Computed values

crystal	case	theory	remark	result
amorphous In-Zn oxide (In:Zn = 1:2)	Zn atom (bonded to 5 O; 3.86 Å from the defect) at an O vacancy holding one H (charge -1; as H on metal; the missing O was bonded to 1 In and 3 Zn; nearest metals In at 1.9 Å, Zn at 1.9 Å, Zn at 2.3 Å, Zn at 2.4 Å and Zn at 3.6 Å)	HSE06 on r2SCAN geometries	such values missed their lab check; a learned potential made the glass; it may ionize in a larger cell; metals trap two of the electrons, and in HSE06 such forms are almost never as stable as charge +1; the sign means little, as η is near 1	electric quadrupole interaction constant C_Q(⁶⁷Zn) -14.6 MHz
*SiClI → *SiI + *Cl on the Ni/Si-terminated NiSi(111) facet	-	harmonic transition-state theory on optB88-vdW//rev-vdW-DF2	the same calculation in rev-vdW-DF2 missed its lab check on barriers; the surface itself rearranges; a bond is so stretched that an adsorbate may be little more than its pieces; no saddle, as the path falls straight to the products; further bonds break past the saddle	log10 k_fwd (s⁻¹) at 200 °C 10.3; log10 k_fwd (s⁻¹) at 300 °C 10.7; log10 k_fwd (s⁻¹) at 400 °C 10.9
a-Si3N4 with 4.3 NH2/nm² and 4.3 NH/nm²	reaction [C4H10N]H* + Hf(NMe2)4 → [C4H10N]Hf(NMe2)3* + HNMe2 (Hf(NMe2)4 = tetrakis(dimethylamido)hafnium) at a full inhibitor layer of butylamine (bound by BuNH2 → C4H11N*; 1.7 per nm²), 1.16 nm² of surface per supercell	rev-vdW-DF2//r2SCAN+rVV10	not checked against measurements; an unconfirmed saddle; its edge-sharing tetrahedra may be unusually reactive; one patch of a glass that a learned potential made; other bonds change too; the slab has a lower form	apparent activation energy relative to the separated reactants -0.19 eV; transition-state energy relative to the adsorbed state 0.72 eV
non-crystalline In–Ga–Zn oxide with [In]:[Ga]:[Zn] = 3:1:1	O atom (bonded to 2 In and 1 Ga; 2.79 Å from the defect) at an O vacancy holding one H (charge +1; as H on metal; the missing O was bonded to 3 In and 1 Ga; nearest metals Ga at 2.0 Å, In at 2.3 Å, In at 2.4 Å, In at 2.5 Å and In at 2.9 Å)	r2SCAN meta-GGA	such values missed their lab check; a learned potential made the glass	electric quadrupole coupling constant C_Q of the O-17 nucleus 4.44 MHz; asymmetry parameter of the nuclear quadrupole interaction 0.83